Calculated properties

- ZnIr2S4 (Fd-3m): DFT-r2SCAN lowest optical-branch frequency at the BZ center (negative for an imaginary mode) 110.6 cm⁻¹, orientation-averaged phonon thermal conductivity at 300 K 30.05 W/m·K, average lattice thermal conductivity of the isotopically pure crystal at 300 K 30.90 W/m·K
- TiW3 (P4/mmm): EAM (force field) lowest optical-branch frequency at the BZ center (negative for an imaginary mode) 118.4 cm⁻¹
- KNaCdTe2 (I-4m2): r²SCAN+D3(BJ) lowest optical-branch frequency at the BZ center (negative for an imaginary mode) 56.44 cm⁻¹, mean high-frequency relative permittivity 5.574, polarization-averaged long-wavelength refractive index 2.361
- HfSn2S4Se2 (Cm), +2.4% biaxial strain in the (001) plane: rVV10 lowest optical-branch frequency at the BZ center (negative for an imaginary mode) 42.64 cm⁻¹
- YSH (P6_3/mmc), on the lattice of CeSH: PET-OMat-S (machine-learned potential) lowest optical-branch frequency at the BZ center (negative for an imaginary mode) 97.97 cm⁻¹
- Ti3MoCN3 (Pmm2): DFT-PBEsol lowest optical-branch frequency at the BZ center (negative for an imaginary mode) 127.1 cm⁻¹
- Hf4O (Pm-3m): DFT-PBEsol lowest optical-branch frequency at the BZ center (negative for an imaginary mode) 116.4 cm⁻¹
- IrSnS (P2_1/c): DFT-r2SCAN lowest optical-branch frequency at the BZ center (negative for an imaginary mode) 93.82 cm⁻¹
- MgPbTi2O6 (Pmm2): DFT-PBEsol lowest optical-branch frequency at the BZ center (negative for an imaginary mode) 72.73 cm⁻¹
- TaAu (P4/nmm), +2.4% uniaxial strain along [100]: PET-OMAD-S (machine-learned potential) lowest optical-branch frequency at the BZ center (negative for an imaginary mode) 49.12 cm⁻¹
- LuScSi (I4/mmm): DFT-PBEsol lowest optical-branch frequency at the BZ center (negative for an imaginary mode) 81.77 cm⁻¹
- BaCdO2 (P3_121): BEEF-vdW lowest optical-branch frequency at the BZ center (negative for an imaginary mode) 27.13 cm⁻¹